First-principles data

Formula; Symmetry; Case; Theory; Surface energy σ [J/m2]
PdCu3; #139; (100) slab, thickness t = 3.7 Å; MEAM (force field); 1.42